Calculated properties

PBEsol run on Ti3Sn [Pm-3m], Ba at the Ti position, site fraction 1/24 finished: average DOS within approximately ±0.4 eV of the Fermi level = 1.397 states/eV per atom
HSE06 run on Sn5Te7 [P-3m1], P at the Te position (site 1 of 4), site fraction 1/21 finished: average DOS within approximately ±0.4 eV of the Fermi level = 0.377 states/eV per atom
AM05 run on Ga5AsNSb3 [Cm] finished: average DOS within approximately ±0.4 eV of the Fermi level = 0.101 states/eV per atom
HSE06 run on ScTi2PtN [I4/mcm], neutral vacancy on the Sc sublattice, simulation box of 30 atoms finished: average DOS within approximately ±0.4 eV of the Fermi level = 0.361 states/eV per atom
r2SCAN+SOC run on Y5Rh2Ag [Fmmm] finished: average DOS within approximately ±0.4 eV of the Fermi level = 0.847 states/eV per atom
HSE06 run on Ta2Fe3Ga [P63/mmc], Hg substituting for Ga, 1 in 6 finished: average DOS within approximately ±0.4 eV of the Fermi level = 0.678 states/eV per atom, spin polarization near the Fermi level = 24.99 %, M_tot per cell = 39.6 μB, maximum local spin moment = 2.892 μB
r²SCAN run on Ti2Zn5Sn [Pbam], Cd at the Zn position (site 3 of 3), site fraction 1/20 finished: average DOS within approximately ±0.4 eV of the Fermi level = 0.407 states/eV per atom
TASK run on Ba2La4As3N2 [I4/mmm] finished: average DOS within approximately ±0.4 eV of the Fermi level = 0.223 states/eV per atom